According to PBEsol on rescaled r2SCAN geometries, B at a vacancy trap on the Mo sublattice of orthorhombic molybdenum mononitride (Pnma, no. 62) (B coordinated by 3 N) (remark: not checked against measurements) has a binding energy of interstitial B to the vacancy (positive if they attract, without zero-point energy) of 2.93 eV and a binding energy of interstitial B to the vacancy (positive if they attract, with zero-point energy from r2SCAN) of 2.90 eV.
According to DD-PBE0 on HSE06 geometries, W on Hf's site next to a vacancy of O in HfZrO4 (Pc) (polar orthorhombic phase, Hf and Zr in alternate (001) planes, charge -1, spin 1/2, on the O site with 1 Hf and 2 Zr at a mean 2.11 Å, about C1 symmetry, nucleus: Zr with 6 O at 2.02 to 2.27 Å, 3.1 Å from the atom with the most spin) (remark: this charge is never the stable one; the ground state is unsure) has a net spin on the atom (in its Voronoi cell) of 0.001 electrons.
At the ωB97X-D3(BJ) level, gaseous MgCp2(OH2)⁻ (doublet, rearranged, anion of: aquabis(cyclopentadienyl)magnesium) (remark: more diffuse functions might bind the anion more) shows a zero-point energy of 5.176 eV.
According to rev-vdW-DF2, cyclo[C(CH2CH3)CH2CH2CH2CH] adsorbed on Ir(100) (remark: this method missed its lab check on binding energies) has a harmonic free energy of adsorption at 10 Pa (200 °C) of -0.50 eV, a harmonic free energy of adsorption at 10 Pa (300 °C) of -0.21 eV and a harmonic free energy of adsorption at 10 Pa (400 °C) of 0.08 eV.
At the RPBE on r2SCAN geometries level, Ni in solid solution in hexagonal vanadium nitride (P-6m2, no. 187) (rich limits from the elemental reference phases or the onset of spontaneous vacancy formation, neglecting secondary compound phases) (remark: the same calculation in r2SCAN missed its lab check) shows an equilibrium activation energy of diffusion by V vacancies, from its most stable site (V-rich) of 5.79 eV and an equilibrium activation energy of diffusion by V vacancies, from its most stable site (N-rich) of 3.85 eV.
At the RPBE//rev-vdW-DF2 level, the decomposition step of surface-bound cyclic CH(O)CH2CH2CHCHCH2CH2CH to cyclic C(O)CH2CH2CHCHCH2CH2CH plus adsorbed H on Pt(111) (remark: the barrier may be far too high, as the top wasn't joined to the reactant; no saddle, as the path falls straight to the products) shows an energy of the proposed path's top above the adsorbed reactant of 0.24 eV.
According to r2SCAN meta-GGA, Si-doped Σ7 (111) twist grain boundary in fcc Cu (solute coverage 0.86 atoms/nm²) (remark: this method missed its lab check) has a segregation energy from its most stable site in bulk Cu (negative if bound) (most stable site) of -0.12 eV.
According to transition-state theory on RPBE with PBEsol's prefactor, a single hydrogen atom on the (0001) face of titanium (remark: the same calculation in r2SCAN+rVV10 missed its lab check on barriers) has a rate per path of hopping in the easiest direction (25 °C) of 1.7e+09 s⁻¹, a rate per path of hopping in the easiest direction (100 °C) of 1.1e+10 s⁻¹ and a rate per path of hopping in the easiest direction (250 °C) of 9.3e+10 s⁻¹.